(11-20) PbCdSSe surface [R3m, No. 160], d_slab = 10.4 Å by HSE06 -> ionization energy 5.59 eV
NaGeNO [Pca21], (100) surface, 8.4 Å film by GGA-PBE -> ionization energy 5.50 eV
SiP2 [Pbam, No. 55], 2D slab, 3-layer by HSE06 -> ionization energy 5.49 eV
MgBr2, 2D slab by GGA-PBEsol -> ionization energy 6.71 eV
thortveitite-type In2Ge2O7 [C2/m], (110) surface, 15.7 Å film by PBE0@PBE -> ionization energy 9.17 eV
hexagonal diamond Si [P63/mmc], (11-20) surface, 7.6 Å film, hydrogen-capped by LAK -> ionization energy 5.20 eV
(11-20) Li2ClBr surface [P3m1, No. 156], d_slab = 16.0 Å by GGA-PBE -> ionization energy 7.16 eV
(1 0 0) BiCuSeO surface [P4/nmm, No. 129], d_slab = 7.9 Å by GGA-PBE -> ionization energy 4.26 eV
low quartz (SiO2), (0001) surface, d_slab = 5.5 Å by GGA-PBE -> ionization energy 8.28 eV; vs lab value: SiO2 (amorphous): ionisation energy = 9.4 eV
(1 1 0) CsCl-type KI surface, d_slab = 9.2 Å by r²SCAN -> ionization energy 5.22 eV; vs lab value: KI (Fm-3m): ionisation energy = 7.3 eV (photoemission threshold)
(1 1 0) zinc-blende AlAs surface [F-43m, No. 216], d_slab = 14.2 Å by HSE06@PBE -> ionization energy 5.73 eV; vs lab value: AlAs (F-43m): ionisation energy = 6 eV
MoTe2, 2D slab by PBE0@PBE -> ionization energy 5.33 eV
AlCl3, 2D slab by GGA-PBE -> ionization energy 7.96 eV
(0001) beta-Si3N4 surface [P63/m, No. 176], d_slab = 5.8 Å by HSE06 -> ionization energy 7.03 eV
(0 1 0) MgZnO2 surface [Cm, No. 8], d_slab = 6.5 Å by GGA-PBE -> ionization energy 5.68 eV
(1 0 0) monoclinic Ga2O3 surface, d_slab = 6.1 Å by HSE06@PBE -> ionization energy 8.41 eV